According to PET-OMAD-S (machine-learned potential), SrPtCuZn in R3m has a ΔE_f of -0.46 eV atom⁻¹.
At the SOGGA level, SrGe2Cl6 in C2/m (remark: doubtful: it includes the strain energy of another functional's geometry) shows a ΔE_f of -1.32 eV atom⁻¹.
At the GGA-PBEsol level, the Zr-Au-Ag compound ZrAuAg2 in I4/mmm shows a ΔE_f of -0.20 eV atom⁻¹.
At the HSE level, the lanthanum gallium tin germanide La2GaSn2Ge in P-6m2 (remark: doubtful: it includes the strain energy of another functional's geometry) shows a ΔE_f of -0.67 eV atom⁻¹.
At the PET-MAD-S 1.6 (machine-learned potential) level, K2HSI in P21/m shows a ΔE_f of -1.28 eV atom⁻¹.
At the DFT-LDA level, the Hf-Pd-Au compound Hf2PdAu3 in P4mm (remark: doubtful: it includes the strain energy of another functional's geometry) shows a ΔE_f of -0.75 eV atom⁻¹.
At the PET-OMAD-S (machine-learned potential) level, the Sc-Zn-Ga compound Sc2ZnGa in P4/mmm shows a ΔE_f of -0.55 eV atom⁻¹.
At the LAK level, RbCO3 in R-3c (remark: doubtful: it includes the strain energy of another functional's geometry) shows a ΔE_f of -1.46 eV atom⁻¹.
At the PBEsol+SOC level, TaNbCN in R3m (remark: doubtful: it includes the strain energy of another functional's geometry) shows a ΔE_f of -0.93 eV atom⁻¹.
According to r²SCAN, the barium gallium telluride BaGa2Te4 in P4/nbm has a ΔE_f of -0.95 eV atom⁻¹.
According to vdW-DF-cx, In2Al5As6Bi in R3m (remark: doubtful: it includes the strain energy of another functional's geometry) has a ΔE_f of -0.26 eV atom⁻¹.
According to r²SCAN, Hg3BiClI2 in Pm has a ΔE_f of -0.38 eV atom⁻¹.
According to DFT-LDA, Cu2SnSb in R3m (remark: doubtful: it includes the strain energy of another functional's geometry) has a ΔE_f of 0.14 eV atom⁻¹.
According to SevenNet-0 (machine-learned potential), KGaTe2 in I4/mcm has a ΔE_f of -0.72 eV atom⁻¹.
According to r²SCAN, Cs2CaI4 in I4/mmm has a ΔE_f of -1.97 eV atom⁻¹.
According to GGA-PBEsol, nickel gallium sulfide in I-4 has a ΔE_f of -0.53 eV atom⁻¹.